Simulation summary

r2SCAN gives Ru2B3 (P63/mmc) a DOS at EF of 0.19 per eV per atom.